Simulation summary

Nb₆CN₂, (101̄0)-oriented film, about 9 Å thick (on the ordered crystal's own axes), with W for the outermost Nb / r²SCAN / work function 4.40 eV
hexagonal Hf₄GaAsN₂ (112̄0) surface (No. 187), 6.6 Å film / GGA-PBEsol / work function 3.50 eV